First-principles data

* 4H-carborundum, Ti-Mg pair (Ti(Si)–Mg(Si)), 4H polytype, charge -1, spin 1/2, on the quasi-cubic site of Si and the quasi-cubic site of Si, about C1 symmetry, nucleus: C with 4 Si at 1.88 to 1.90 Å, 2.88 Å from the atom with the most spin: HSE06 hybrid DFT principal ¹³C hyperfine value (smallest in size) 7.29 MHz, principal ¹³C hyperfine value (middle in size) 7.44 MHz, principal ¹³C hyperfine value (largest in size) 25.5 MHz, core-polarization part of the isotropic ¹³C hyperfine coupling -6.45 MHz
* C (space group Fd-3m), Mg on C's site next to a vacancy of C, charge -1, spin 3/2, about C2h symmetry, nucleus: C with 4 C at 1.53 to 1.55 Å, 2.41 Å from the atom with the most spin, mean of 4 alike, the higher in isotropic coupling's size of 2 such: HSE06 hybrid DFT (remark: the ground state is unsure) principal ¹³C hyperfine value (smallest in size) 5.73 MHz, principal ¹³C hyperfine value (middle in size) 5.81 MHz, principal ¹³C hyperfine value (largest in size) 9.33 MHz, core-polarization part of the isotropic ¹³C hyperfine coupling -1.12 MHz